Formula & Space group & Functional & Result \\
\hline
tetragonal AuCu$_4$Mg$_4$ & I4/mmm & SevenNet-l3i5 (machine-learned potential) & Voigt–Reuss–Hill shear modulus 22.08 GPa; E$_{VRH}$ 60.57 GPa; C11 97.07 GPa; C12 58.19 GPa; C13 76.75 GPa; C33 98.01 GPa \\
orthorhombic CdHg$_3$STe$_3$ & Amm2 & r²SCAN & Voigt–Reuss–Hill shear modulus 13.25 GPa; E$_{VRH}$ 36.07 GPa; Poisson's ratio (Hill) 0.361; longitudinal sound velocity v$_l$ (polycrystalline) 2.924 km s⁻¹; transverse elastic wave velocity in the polycrystal 1.365 km s⁻¹; elastic Debye temperature θ$_D$ 142.7 K \\
tetragonal CoNi$_2$Pt$_2$Pd & I$\bar{4}$m2 & EAM (force field) & Voigt–Reuss–Hill shear modulus 58.80 GPa; E$_{VRH}$ 161.6 GPa; highest phonon frequency at q = 0 for the cell used in the calculation 260.5 cm⁻¹; Poisson's ratio (Hill) 0.374; longitudinal sound velocity v$_l$ (polycrystalline) 4.474 km s⁻¹; transverse elastic wave velocity in the polycrystal 2.006 km s⁻¹ \\
Lu4PdPt3Si4 & C2 & PET-MAD-S 1.6 (machine-learned potential) & Voigt–Reuss–Hill shear modulus 35.43 GPa; E$_{VRH}$ 96.57 GPa; highest phonon frequency at q = 0 for the cell used in the calculation 369.3 cm⁻¹; E$_{mix}$ (ref. LuPtSi and LuPdSi, both I41md) -0.200 meV per atom; Poisson's ratio (Hill) 0.363; longitudinal sound velocity v$_l$ (polycrystalline) 3.870 km s⁻¹ \\
trigonal SrMgZn$_2$Si$_2$ & P$\bar{3}$m1 & MACE-MPA-0 (machine-learned potential) & Voigt–Reuss–Hill shear modulus 30.20 GPa; E$_{VRH}$ 76.46 GPa; C11 110.2 GPa; C12 29.93 GPa; C13 37.08 GPa; C33 69.61 GPa \\
trigonal YGaGe & P3m1 & SevenNet-l3i5 (machine-learned potential) & Voigt–Reuss–Hill shear modulus 24.99 GPa; E$_{VRH}$ 67.29 GPa; C11 122.8 GPa; C12 67.32 GPa; C13 49.84 GPa; C33 91.43 GPa \\
SrInGeH & P3m1 & PBEsol & Voigt–Reuss–Hill shear modulus 33.40 GPa; E$_{VRH}$ 80.64 GPa; C11 118.5 GPa; C12 35.35 GPa; C13 21.88 GPa; C33 53.45 GPa \\
orthorhombic HfTi$_5$NbN$_7$ & Imm2 & PET-OMAD-S (machine-learned potential) & Voigt–Reuss–Hill shear modulus 144.4 GPa; E$_{VRH}$ 366.8 GPa; Poisson's ratio (Hill) 0.270 \\
tetragonal Cs$_2$InBr$_5$ & I4mm & HSE06 & Voigt–Reuss–Hill shear modulus 2.60 GPa; E$_{VRH}$ 7.02 GPa; C11 11.84 GPa; C12 5.55 GPa; C13 6.13 GPa; C33 10.97 GPa \\
Y6SiTe3S2 & C2/m & PET-OMat-S (machine-learned potential) & Voigt–Reuss–Hill shear modulus 36.78 GPa; E$_{VRH}$ 93.29 GPa; Poisson's ratio (Hill) 0.268; longitudinal sound velocity v$_l$ (polycrystalline) 4.637 km s⁻¹; transverse elastic wave velocity in the polycrystal 2.610 km s⁻¹; elastic Debye temperature θ$_D$ 292.4 K \\
tetragonal SnGe$_2$Si$_5$ & P$\bar{4}$2m & r²SCAN & Voigt–Reuss–Hill shear modulus 58.12 GPa; E$_{VRH}$ 140.8 GPa; C11 139.8 GPa; C12 51.50 GPa; C13 51.92 GPa; C33 140.3 GPa \\
monoclinic Y$_8$C$_2$SeS$_3$ & C2/m & PET-OMAD-S (machine-learned potential) & Voigt–Reuss–Hill shear modulus 43.49 GPa; E$_{VRH}$ 109.1 GPa; highest phonon frequency at q = 0 for the cell used in the calculation 451.9 cm⁻¹; E$_{mix}$ (ref. Y$_4$CS$_2$ and Y$_4$CSe$_2$, both Cmmm) 3.589 meV per atom; Poisson's ratio (Hill) 0.255; longitudinal sound velocity v$_l$ (polycrystalline) 5.252 km s⁻¹ \\
Pd3In2Sb & Cmcm & PET-OMat-S (machine-learned potential) & Voigt–Reuss–Hill shear modulus 16.92 GPa; E$_{VRH}$ 47.73 GPa; Poisson's ratio (Hill) 0.411; longitudinal sound velocity v$_l$ (polycrystalline) 3.543 km s⁻¹; transverse elastic wave velocity in the polycrystal 1.379 km s⁻¹; elastic Debye temperature θ$_D$ 169.1 K \\
tetragonal Cu$_8$Ni$_4$InSn$_3$ & I4mm & PET-OMat-S (machine-learned potential) & Voigt–Reuss–Hill shear modulus 35.76 GPa; E$_{VRH}$ 98.09 GPa; highest phonon frequency at q = 0 for the cell used in the calculation 225.8 cm⁻¹; E$_{mix}$ (ref. Cu$_2$NiSn and Cu$_2$NiIn, both P4/nmm) -1.275 meV per atom; Poisson's ratio (Hill) 0.371; longitudinal sound velocity v$_l$ (polycrystalline) 4.385 km s⁻¹ \\
rhombohedral Sc$_4$RhPd$_2$Au & R$\bar{3}$m & PET-OMAD-S (machine-learned potential) & Voigt–Reuss–Hill shear modulus 39.80 GPa; E$_{VRH}$ 107.2 GPa; C11 176.4 GPa; C12 93.72 GPa; C13 82.97 GPa; C33 181.8 GPa \\
Cd4FeOTeSe3 & P1 & SevenNet-l3i5 (machine-learned potential) & Voigt–Reuss–Hill shear modulus 11.80 GPa; E$_{VRH}$ 32.63 GPa; highest phonon frequency at q = 0 for the cell used in the calculation 333.4 cm⁻¹; E$_{mix}$ (ref. Cd$_4$FeOSe$_4$ and Cd$_4$FeOTe$_4$, both I$\bar{4}$) 2.259 meV per atom; Poisson's ratio (Hill) 0.383; longitudinal sound velocity v$_l$ (polycrystalline) 3.336 km s⁻¹ \\
tetragonal Cd$_2$SeTe & I$\bar{4}$2d & HSE06 & Voigt–Reuss–Hill shear modulus 15.60 GPa; E$_{VRH}$ 41.98 GPa; C11 56.92 GPa; C12 38.47 GPa; C13 39.25 GPa; C33 58.96 GPa \\
Ag2SnSe3 & Cmc21 & PET-OMat-S (machine-learned potential) & Voigt–Reuss–Hill shear modulus 12.38 GPa; E$_{VRH}$ 33.83 GPa; Poisson's ratio (Hill) 0.366; longitudinal sound velocity v$_l$ (polycrystalline) 3.266 km s⁻¹; transverse elastic wave velocity in the polycrystal 1.500 km s⁻¹; elastic Debye temperature θ$_D$ 164.3 K \\
monoclinic Fe$_2$PdPtTe$_8$ & C2/m & SevenNet-0 (machine-learned potential) & Voigt–Reuss–Hill shear modulus 10.20 GPa; E$_{VRH}$ 28.38 GPa; highest phonon frequency at q = 0 for the cell used in the calculation 219.5 cm⁻¹; E$_{mix}$ (ref. FePdTe$_4$ and FePtTe$_4$, both P2/m) 2.334 meV per atom; Poisson's ratio (Hill) 0.392; longitudinal sound velocity v$_l$ (polycrystalline) 2.655 km s⁻¹ \\
orthorhombic CsRb$_2$CdF$_5$ & Immm & SevenNet-l3i5 (machine-learned potential) & Voigt–Reuss–Hill shear modulus 12.48 GPa; E$_{VRH}$ 32.80 GPa; highest phonon frequency at q = 0 for the cell used in the calculation 384.5 cm⁻¹; Poisson's ratio (Hill) 0.314; longitudinal sound velocity v$_l$ (polycrystalline) 3.283 km s⁻¹; transverse elastic wave velocity in the polycrystal 1.710 km s⁻¹ \\
orthorhombic CaSn$_2$Te$_3$ & Immm & PET-OMat-S (machine-learned potential) & Voigt–Reuss–Hill shear modulus 21.37 GPa; E$_{VRH}$ 54.10 GPa; Poisson's ratio (Hill) 0.266; longitudinal sound velocity v$_l$ (polycrystalline) 3.488 km s⁻¹; transverse elastic wave velocity in the polycrystal 1.970 km s⁻¹; elastic Debye temperature θ$_D$ 203.0 K \\
Ag2Cu3F8 & C2/m & PBEsol & Voigt–Reuss–Hill shear modulus 6.87 GPa; E$_{VRH}$ 19.39 GPa; largest atomic spin magnetic moment 0.689 μ_B; Poisson's ratio (Hill) 0.411; longitudinal sound velocity v$_l$ (polycrystalline) 2.933 km s⁻¹; transverse elastic wave velocity in the polycrystal 1.139 km s⁻¹ \\
rhombohedral Mn$_2$Fe$_4$Co & R3m & PET-OMat-S (machine-learned potential) & Voigt–Reuss–Hill shear modulus 76.38 GPa; E$_{VRH}$ 162.7 GPa; C11 205.4 GPa; C12 14.61 GPa; C13 -31.52 GPa; C33 247.3 GPa \\
tetragonal Sr$_4$AuGa & P4/mmm & PET-OMat-S (machine-learned potential) & Voigt–Reuss–Hill shear modulus 11.26 GPa; E$_{VRH}$ 28.40 GPa; C11 40.43 GPa; C12 14.43 GPa; C13 11.48 GPa; C33 27.03 GPa \\